Calculated properties

[Boltzmann equation in r2SCAN] Co2 Hf1 Ru1 Sb4 Sr1 Ta1 V1 in #160, temperature: 300: directionally averaged lattice thermal conductivity κL at room temperature from the r2SCAN phonon BTE = 6.39 W/(m·K), minimum over directions of the lattice thermal conductivity κl at room temperature from r2SCAN Boltzmann transport = 3.54 W/(m·K), lattice thermal conductivity anisotropy ratio κ_max/κ_min at room temperature (BTE, r2SCAN) = 2.20, mean relative phonon linewidth at room temperature (BTE, r2SCAN) = 0.61 %, wave-like tunneling fraction of the lattice thermal conductivity at room temperature from the Boltzmann transport equation with r2SCAN = 2.02 %
[r2SCAN] Zn3BeAl8O16 in P63mc: electronic contribution to the dielectric constant from r2SCAN = 3.17
[HSE06] wurtzite-derived BeCN2: atomic volume = 6.1 Å3/atom
[r2SCAN] Sc3TcC4 in Immm, (112) surface: work function φ = 3.52 eV
[r2SCAN] Ga1 Ge1 N3 Zn1 in #20: ΔEf = -0.43 eV atom⁻¹
[HSE06, of the electrons alone, at long wavelengths] Ca1 N3 Nb1 O3 Sc1 Ta1 in #146: birefringence = 0.263, n = 2.575
[HSE06] Li3Sc3Mo4S14 in P1: calculated E_gap = 0.52 eV
[HSE06] Al1 As2 B1 in #122: atomic volume = 17.8 Å3/atom
[HSE06] ordered Hg0.375Zn0.625Se in #6: calculated min. direct gap = 1.21 eV, calculated band gap with SOC = 1.12 eV
[HSE06+D3] AlSb (aluminum antimonide) in #216: calculated min. direct gap = 2.63 eV, calculated band gap with SOC = 1.48 eV, calculated density = 4.38 g/cm^3, formation energy with respect to competing phases = -179 meV per atom [experimental value: smallest direct gap 2.2 eV, band gap 1.6 eV (zincblende, 0 K), density 4.26 g/cm³ (cubic, 298 K)]
[phonons alone in PBEsol, with the spins held in order, at 300 K] Fe2Co3Al in I4/mmm: ρph(300 K) = 5.57 micro-ohm cm, phonon-limited electron mean free path at room temperature = 28.2 nm
[PBEsol] Al7 Zr11 in #162: ΔEf = -0.39 eV atom⁻¹
[r2SCAN+rVV10] BaTb2S4 in Pnma: modulus of rigidity (G) = 35 GPa, elastic modulus (E) = 89 GPa
[r2SCAN] Ge1 O8 Pd3 in #166, (01-12) facet (remark: may be polar): specific surface energy = 1.34 J/m²
[r2SCAN] Cs2 Ga1 O1 Rb1 S2 in #14, (10-1) facet: specific surface energy = 0.24 J/m²
[r2SCAN] Ca6 Mg1 Ni1 Pt1 in #71: calculated E_gap = 0.00 eV
[r2SCAN] Nb6 Si5 in #72, (251) facet: work function φ = 4.18 eV
[r2SCAN+U] V8O15F in Pmm2: maximum local magnetic moment = 1.21 Bohr magnetons, magnetization = 0.44 T, magnitude of the spin polarisation P at the Fermi energy = 100 %, ferromagnetic stabilization energy relative to the lowest competing magnetic order = 14 meV per magnetic atom
[r2SCAN] Be1 Se4 Zn3 in #115: atomic volume = 21.3 Å3/atom
[r2SCAN] O6 Sn1 Ti2 in #15: compression modulus = 204 GPa
[r2SCAN] O3 Sc1 Tm1 in #148: calculated density = 6.88 g/cm^3, formation energy with respect to competing phases = 53 meV per atom
[r2SCAN] N1 Zr7 in #148: total magnetic moment per atom = 0.00 μ_B/atom
[r2SCAN+D3] Ge3 Se4 in #166: ΔEf = -0.19 eV atom⁻¹
[r2SCAN] BaIr4Be4 in P42/n: calculated E_gap = 0.00 eV
[PBEsol] N1 Pb1 Sc2 in #194: compression modulus = 110 GPa
[r2SCAN] As4 Hg1 Si2 Zn1 in #121, (001) facet: specific surface energy = 0.48 J/m²
[r2SCAN+U, at 300 K with vibrations] CuTi2O5 in C2/c: V(300 K) from r2SCAN+U including phonons = 10.73 Å3/atom
[r2SCAN] Cu1 H9 Li3 Pd2 in #164: compression modulus = 87 GPa
[r2SCAN+rVV10] NO2F in Aea2, (013) surface: specific surface energy = 0.05 J/m²
[r2SCAN] MgBe2Se3 in Cc: ΔEf = -1.07 eV atom⁻¹
[r2SCAN+U] Cu3 Ge1 Nb1 O11 Ta2 in #15: calculated density = 7.29 g/cm^3, formation energy with respect to competing phases = 45 meV per atom
[vdW-DF-cx] Li1 S1 Tl1 in #166: calculated density = 5.87 g/cm^3, formation energy with respect to competing phases = 20 meV per atom